First-principles data

cubic Rh1 Sb1 V1 [F$\bar{4}$3m, cubic], at a pressure of 5 GPa by MACE-MPA-0 (machine-learned potential) => frequency of the lowest Γ-point optical mode (negative values denote imaginary frequencies) 158.6 cm^-1
orthorhombic Co1 Hf1 Ni1 Zr1 [Amm2, orthorhombic], +1% equibiaxial strain in (001) by PET-OMat-S (machine-learned potential) => frequency of the lowest Γ-point optical mode (negative values denote imaginary frequencies) 110.7 cm^-1
RbK5P2 [P3m1], -1.5% biaxial strain in the (0001) plane by hybrid DFT (HSE06) => frequency of the lowest Γ-point optical mode (negative values denote imaginary frequencies) 53.64 cm^-1
Sc2SeTe [R-3m] by PET-OMat-S (machine-learned potential) => frequency of the lowest Γ-point optical mode (negative values denote imaginary frequencies) 113.3 cm^-1
cubic H6 Na2 Pd1 [Fm$\bar{3}$m, cubic] by PET-MAD-S 1.6 (machine-learned potential) => frequency of the lowest Γ-point optical mode (negative values denote imaginary frequencies) 163.0 cm^-1
rhombohedral Mg3 Rh4 Ti1 [R$\bar{3}$m, rhombohedral] by PET-MAD-S 1.6 (machine-learned potential) => frequency of the lowest Γ-point optical mode (negative values denote imaginary frequencies) 123.0 cm^-1
rhombohedral Hg1 Te5 Zn4 [R3m, rhombohedral], at a pressure of 1 GPa by hybrid DFT (HSE06) => frequency of the lowest Γ-point optical mode (negative values denote imaginary frequencies) 22.56 cm^-1
trigonal Ag1 Al3 Ti2 [P3m1, trigonal] by PET-OMAD-S (machine-learned potential) => frequency of the lowest Γ-point optical mode (negative values denote imaginary frequencies) 53.69 cm^-1
pyrite-type SiN$_{2}$, [111] axis strained by +2%, remaining dimensions unchanged by r2SCAN+D3(BJ) => frequency of the lowest Γ-point optical mode (negative values denote imaginary frequencies) 414.7 cm^-1, mean high-frequency relative permittivity 5.238, long-wavelength index of refraction (isotropic average) 2.289, extraordinary minus ordinary refractive index 0.026
TiCo2Ge [Fm-3m], on the lattice of TiCo2Si by MACE-MPA-0 (machine-learned potential) => frequency of the lowest Γ-point optical mode (negative values denote imaginary frequencies) 215.2 cm^-1
tetragonal Be1 Mn1 O4 Zn2 [I$\bar{4}$2m, tetragonal], [110] axis strained by -2.4%, remaining dimensions unchanged by CAM-B3LYP => frequency of the lowest Γ-point optical mode (negative values denote imaginary frequencies) 158.7 cm^-1
orthorhombic Cu1 Ge2 Te3 [Imm2, orthorhombic] by DFT (PBEsol) => frequency of the lowest Γ-point optical mode (negative values denote imaginary frequencies) 60.76 cm^-1